DFT results

formula, symmetry, system, theory, remark, result
CdTiWO6, #149, -, B3LYP, -, bulk modulus B0 125 GPa
MoNb, #227, on the lattice of TaNb, HSE06 hybrid DFT, -, calculated Eg 0.00 eV
β-BeO, -, +2.4% biaxial strain in the (100) plane, PBEsol+D3(BJ), -, E(ε) − E(0) 10.30 meV atom⁻¹; average of the two in-plane principal stresses (tension taken as positive) 9.732 GPa
BeZn3TeS3, #160, -, DFT (PBEsol), -, low-frequency dielectric constant 9.6
CaMgPH, #166, "+2% biaxial strain in the (11-20) plane, other dimensions held", HSE06 hybrid DFT, -, average nearest-neighbor distance ⟨dNN⟩ 2.284 angstrom; minimum first-shell coordination distance d_min of P 2.535 angstrom; maximum first-shell bond length around phosphorus 2.548 angstrom
ScHfRuPt, F-43m, -, MACE-MPA-0 (machine-learned potential), -, longitudinal sound velocity vl (polycrystalline) 4.314 km/s; transverse sound velocity vt of the polycrystalline aggregate 1.914 km/s; Debye temperature ΘD from the average sound velocity 248.8 K
AuCuIn4, #123, -, OFR2, -, DOS near EF (about ±0.2 eV) 0.337 states/eV per atom
Mg2Cd3S4Te, #160, -, MACE-MPA-0 (machine-learned potential), -, G_VRH 14.79 GPa; Young's modulus E in the Hill approximation 40.10 GPa; elastic stiffness constant C11 66.91 GPa; elastic stiffness constant C12 38.18 GPa; elastic stiffness constant C13 31.45 GPa; elastic stiffness constant C33 79.37 GPa
Mn3Co4Ge, I4/mmm, +1.6% biaxial strain in the (100) plane, PET-OMat-S (machine-learned potential), -, E(ε) − E(0) 6.832 meV atom⁻¹; average of the two in-plane principal stresses (tension taken as positive) 5.698 GPa
NaGaPH, #156, -, DFT (PBEsol), doubtful, harmonic average of the effective mass of holes over crystal directions 0.264 m_e
Nb3FeRh2, P4/mmm, -, HSE06 hybrid DFT, doubtful, lowest ω_opt(Γ) (< 0 if imaginary) 44.12 cm^-1
antiperovskite Ti3AlC, -, -, DFT-LDA, -, heat of formation -0.64 eV per atom
In2GaTe3, #164, +2% biaxial strain in the (0001) plane, r2SCAN meta-GGA, -, unit-cell edge length a 4.408 angstrom; unit-cell parameter c 10.39 angstrom; ρ 6.478 g/cm3; average nearest-neighbor distance ⟨dNN⟩ 3.065 angstrom; minimum first-shell coordination distance d_min of In 3.065 angstrom; maximum first-shell bond length around indium 3.126 angstrom
Ta4W3, #191, -, DFT (PBEsol), -, electrical resistivity at 300 K 29.8 μΩ-cm
VF2Cl2, #13, at 3 GPa, HSE06+D3(BJ), -, largest atomic spin magnetic moment 1.024 Bohr magnetons
Ta3NbRh4In2, #38, "+1.6% biaxial strain in the (010) plane, other dimensions held", r2SCAN meta-GGA, without LO-TO splitting, maximum zone-center phonon frequency (no LO-TO splitting) 233 cm^-1
LaFeF6, #225, "+1.6% biaxial strain in the (110) plane, other dimensions held", CAM-B3LYP, -, largest atomic spin magnetic moment 4.301 Bohr magnetons; E(ε) − E(0) 5.506 meV atom⁻¹; average of the two in-plane principal stresses (tension taken as positive) 2.726 GPa
Rh2CdHg3, #65, -1.5% uniaxial strain along [010], PET-OMat-S (machine-learned potential), -, lowest ω_opt(Γ) (< 0 if imaginary) 57.71 cm^-1
Sc2InGaN4, #10, +2.4% biaxial strain in the (001) plane, DFT-LDA, -, calculated smallest direct gap 1.694 eV
SrAg2S2, #164, -, r2SCAN meta-GGA, -, harmonic average of the effective mass of holes over crystal directions 0.440 m_e; G_VRH 25.62 GPa; Young's modulus E in the Hill approximation 67.38 GPa; elastic stiffness constant C11 99.51 GPa; elastic stiffness constant C12 42.89 GPa
Hf2S, P63/mmc, +1.2% biaxial strain in the (10-10) plane, HSE06 hybrid DFT, doubtful, DOS near EF (about ±0.2 eV) 0.367 states/eV per atom
Sb4Se4BrCl3, #156, -, rVV10, -, lowest ω_opt(Γ) (< 0 if imaginary) 53.83 cm^-1
SrCu2Ga, #166, -, DFT (PBEsol), -, phonon-limited basal-plane resistivity at 300 K 9.854 μΩ-cm; phonon-limited resistivity along the c axis at 300 K 64.10 μΩ-cm; λe-ph 0.422; electronic mean free path at T = 300 K 8.810 nm
CsO4Br, #216, -, RS-DDH, -, calculated smallest direct gap 8.325 eV